Calculated properties

At the LAK on r2SCAN geometries level, Sn-doped 4H-SiC (P6₃mc, 1.56% of Si sites substituted, 7.6×10²⁰ cm⁻³) (uncharged dopants in a regular array, each on a hexagonal site next to 4 carbon atoms, r2SCAN lattice as before doping, 3m symmetry at the dopant, SOC ignored) (remark: not checked against measurements; another form is close in energy, and other methods may prefer it) shows an electron–dopant scattering potential (rms matrix element × cell volume) for states 1.18 Å⁻¹ apart and 0.00 eV from the band edge of 10 eV Å³. According to HSE06 on r2SCAN geometries, silicon (space group Fd-3m) substitutionally doped with germanium to 7.7×10²⁰ atoms/cm³ (1.56 atomic percent) (regularly spaced neutral dopants, constrained to the pristine r2SCAN cell, no SO coupling) (remark: not checked against measurements) has an electron–dopant scattering potential (rms matrix element × cell volume) for states 0.58 Å⁻¹ apart and 0.04 eV from the band edge of 11 eV Å³. According to LAK on r2SCAN geometries, β-Ga2O3 (C2/m) with Se on 2.78% of the O sites (1.6×10²¹ cm⁻³) (periodic array of neutral dopants, site beside 3 Ga (1 of them tetrahedral), at the undoped r2SCAN lattice, no spin-orbit coupling) (remark: not checked against measurements) has an electron–dopant scattering potential (rms matrix element × cell volume) for states 0.67 Å⁻¹ apart and 1.21 eV from the band edge of 20 eV Å³. According to TASK on r2SCAN geometries, Nb-doped InGaZnO₄ (R3m, 6.25% of Ga sites, 7.7×10²⁰ cm⁻³) (crystalline, Ga and Zn in distinct layers, ordered neutral dopants, lattice constants fixed at pristine r2SCAN values, dopant site symmetry m, SOC neglected) (remark: not checked against measurements; another form is close in energy, and other methods may prefer it) has an electron–dopant scattering potential (rms matrix element × cell volume) for states 0.60 Å⁻¹ apart and 1.09 eV from the band edge of 51 eV Å³. According to DFT (r2SCAN), Hf-doped InGaZnO₄ (R3m, 11.1% of Zn sites substituted, 1.4×10²¹ cm⁻³) (Ga/Zn layer-ordered crystal, periodic neutral dopants, pristine r2SCAN cell, no SOC) (remark: not checked against measurements) has an electron–dopant scattering potential (rms matrix element × cell volume) for states 0.73 Å⁻¹ apart and 1.51 eV from the band edge of 8 eV Å³. At the DFT (r2SCAN) level, β-Ga2O3 (C2/m) with Hf on 1.67% of the Ga sites (6.3×10²⁰ cm⁻³) (periodic array of neutral dopants, site beside 6 O, at the undoped r2SCAN lattice, no spin-orbit coupling) (remark: not checked against measurements) shows an electron–dopant scattering potential (rms matrix element × cell volume) for states 0.56 Å⁻¹ apart and 0.92 eV from the band edge of 11 eV Å³. At the LAK on r2SCAN geometries level, InAs:S (F-43m, N_S = 2.8×10²⁰ cm⁻³, 1.56% of As sites) (ordered neutral dopants, r2SCAN+rVV10 lattice parameters of the pristine host, spin-orbit coupling neglected) (remark: not checked against measurements) shows an electron–dopant scattering potential (rms matrix element × cell volume) for states 0.45 Å⁻¹ apart and 1.25 eV from the band edge of 130 eV Å³. At the HSE06 on r2SCAN geometries level, GaAs (F-43m) with 6.25% of the Ga atoms replaced by B (1.4×10²¹ cm⁻³) (regularly spaced neutral dopants, constrained to the pristine r2SCAN cell, no SO coupling) (remark: not checked against measurements) shows an electron–dopant scattering potential (rms matrix element × cell volume) for states 1.11 Å⁻¹ apart and 0.41 eV from the band edge of 31 eV Å³. At the LAK on r2SCAN geometries level, SiGe:N (F-43m, N_N = 2.2×10²⁰ cm⁻³, 0.926% of Si sites) (ordered alloy supercell, periodic charge-neutral doping, pristine r2SCAN lattice constants, SOC not included) (remark: not checked against measurements) shows an electron–dopant scattering potential (rms matrix element × cell volume) for states 0.38 Å⁻¹ apart and 0.00 eV from the band edge of 98 eV Å³. At the TASK on r2SCAN geometries level, InAs (F-43m) with 6.25% of the In atoms replaced by Si (1.1×10²¹ cm⁻³) (ordered neutral dopants, r2SCAN+rVV10 lattice parameters of the pristine host, spin-orbit coupling neglected) (remark: not checked against measurements) shows an electron–dopant scattering potential (rms matrix element × cell volume) for states 1.03 Å⁻¹ apart and 1.19 eV from the band edge of 41 eV Å³. At the LAK on r2SCAN geometries level, Si3Ge (P-4m2) with C on 3.12% of the Ge sites (3.8×10²⁰ cm⁻³) (ordered alloy, periodic array of neutral dopants, at the undoped r2SCAN lattice, no spin-orbit coupling) (remark: not checked against measurements) shows an electron–dopant scattering potential (rms matrix element × cell volume) for states 0.57 Å⁻¹ apart and 0.21 eV from the band edge of 22 eV Å³. At the DFT (r2SCAN) level, GaN:Sn (P63mc, [Sn] = 1.2×10²¹ cm⁻³, 2.78% of Ga sites) (regularly spaced neutral dopants, constrained to the pristine r2SCAN cell, no SO coupling) (remark: not checked against measurements) shows an electron–dopant scattering potential (rms matrix element × cell volume) for states 0.61 Å⁻¹ apart and 1.21 eV from the band edge of 140 eV Å³.